Simulation summary

| Formula | Case | Functional | Remark | Lowest segregation energy relative to an interstitial site in bulk HfO₂ (negative = favored) [eV] |
|---|---|---|---|---|
| interstitial H at the (011) twin boundary in monoclinic HfO2 | charge number -1, interfacial solute concentration of one atom per 1.13 nm^2 | DFT-PBEsol | not checked against measurements; no finite-size charge correction; the two grains differ in potential | -0.82 |